Computed values

compound  symmetry  case  method  calculated minimum direct band gap [eV]
Na4InBr5  I4/m  (100) surface, 9.6 Å film  LDA  3.260